Simulation summary

Calculations on a (100)-oriented surface of tetragonal Ir4Fe3Cr (I4/mmm, no. 139) (3.7-Å-thick slab) with PBEsol+DMFT yield a computed energy gap of 0.00 eV. With LDA, we obtain for a (10-10)-oriented surface of hexagonal AgScGe (P-62m, no. 189) (13.8-Å-thick slab) a computed energy gap of 0.00 eV. Calculations on RuSeTe (P213) with HSE06 yield a computed energy gap of 1.23 eV. Calculations on a nanosheet of monoclinic Hf3ScTe8 (C2/m, no. 12) (thickness 1 layer) with HSE06+D3(BJ) yield a computed energy gap of 0.00 eV. Calculations on a (001)-oriented surface of orthorhombic InLa2 (Pnma, no. 62) (9.8-Å-thick slab) with r2SCAN yield a computed energy gap of 0.00 eV. Calculations on a (100)-oriented surface of orthorhombic PbSr2Ge2 (Cmmm, no. 65) (4.0-Å-thick slab) with HSE06 yield a computed energy gap of 0.00 eV. Calculations on a (11-20)-oriented surface of hexagonal MoAs (P-6m2, no. 187) (10.0-Å-thick slab) with LDA yield a computed energy gap of 0.00 eV. Calculations on tetragonal Ag3PdLa4 (P4/mmm, no. 123) with HSE06 yield a computed energy gap of 0.00 eV. Calculations on Ir3PtAl4 (P4/mmm) with LDA yield a computed energy gap of 0.00 eV. Calculations on a (100)-oriented surface of tetragonal Co2La3Si2N3 (I4/mmm, no. 139) (3.8-Å-thick slab) with HSE06 yield a computed energy gap of 0.00 eV. With r2SCAN, we obtain for a (110)-oriented surface of orthorhombic SnZn2O4 (Cmmm, no. 65) (9.6-Å-thick slab) a computed energy gap of 2.02 eV. Calculations on the (010) surface of La4N2O3 (C2/m) (3.7 Å film) with LDA yield a computed energy gap of 1.35 eV. Calculations on monoclinic GeSnSTe (Cm, no. 8) with PBEsol (remark: doubtful: the result may have an error that comes from the set-up or the analysis) yield a computed energy gap of 0.21 eV. With HISS, we obtain for trigonal Zn2TlCsSb2 (P-3m1, no. 164) a computed energy gap of 0.88 eV. Calculations on a (001)-oriented surface of cubic InCo4O8 (F-43m, no. 216) (4.1-Å-thick slab) with HSE06 (remark: doubtful: differences from other cells or methods may come from unequal k-meshes, smearings or other settings) yield a computed energy gap of 1.78 eV. Calculations on rhombohedral TiHfCd2O6 (R3, no. 146) with HSE06 yield a computed energy gap of 4.65 eV. Calculations on orthorhombic CoAl2Nb (Fmmm, no. 69) with PBEsol yield a computed energy gap of 0.00 eV. Calculations on a (10-11)-oriented surface of trigonal Ni2TaP2 (P-3m1, no. 164) (13.8-Å-thick slab) with HSE06 yield a computed energy gap of 0.00 eV. Calculations on a thin film exposing the (010) face of PtIr2 (≈12-Å-thick layer) with HSEsol yield a computed energy gap of 0.00 eV. With HSE06, we obtain for a (001)-oriented surface of monoclinic RuTl2Cl2Br4 (C2/m, no. 12) (17.5-Å-thick slab) a computed energy gap of 1.17 eV. Calculations on orthorhombic CoZr3Ge2 (Pnma, no. 62) with HSE06 yield a computed energy gap of 0.00 eV. With r2SCAN, we obtain for cubic Np3YH8 (Pm-3m, no. 221) a computed energy gap of 0.00 eV. With rMS-RPBEl, we obtain for a (100)-oriented surface of tetragonal Zn2CdSTe2 (I-4m2, no. 119) (4.2-Å-thick slab) a computed energy gap of 1.80 eV. With PBEsol, we obtain for a thin film exposing the (100) face of Ta4N5 (~14 Å thick, outermost N replaced by C) a computed energy gap of 0.00 eV. With HSE06, we obtain for orthorhombic ReVMo2Te8 (Imm2, no. 44) a computed energy gap of 0.91 eV. With HSE06, we obtain for HfRuFeGa (F-43m) a computed energy gap of 0.00 eV. Calculations on a (101)-oriented surface of tetragonal Zn4Au5Ge (P4/mmm, no. 123) (12.5-Å-thick slab) with PBEsol yield a computed energy gap of 0.00 eV. With PBEsol, we obtain for hexagonal IrB3 (P-6m2, no. 187) a computed energy gap of 0.00 eV. Calculations on orthorhombic ZnBe3Te2S2 (Cmm2, no. 35) with r2SCAN yield a computed energy gap of 1.84 eV. Calculations on monoclinic Sr2SO5 (C2, no. 5) with MS1 yield a computed energy gap of 2.11 eV. Calculations on tetragonal Al2FeMn (I-4m2, no. 119) with PBEsol+SOC yield a computed energy gap of 0.00 eV. Calculations on a (10-10)-oriented surface of hexagonal NiCo5 (P-62m, no. 189) (7.4-Å-thick slab) with PBEsol+DMFT yield a computed energy gap of 0.00 eV.